Simulation summary

Crystal, Case, Theory, Remark, Reaction energy (each species adsorbed separately) [eV]
surface reaction chain-C6(ads) → 2 CCC(ads) on Ru(10-15), chain-C6: a chain of bare carbon atoms, rev-vdW-DF2, not checked against measurements, 0.04
MoBr(ad) + H(ad) → Mo(ad) + HBr(ad) on Mo(111), -, rev-vdW-DF2, this method puts whole depositions too far uphill, 2.52